{"formula": "C4H12Br4CuN2", "sg": "C2/c", "xc": "r2SCAN+rVV10", "abs(CQ) for Cu [MHz]": 80.5, "highest Cu NQR frequency [MHz]": 41.4}
{"formula": "Sr₂Cu₃AlGe₄", "sg": "P4̄m2, tetragonal", "xc": "r²SCAN", "abs(CQ) for Al [MHz]": 3.89, "highest Al NQR frequency [MHz]": 1.17}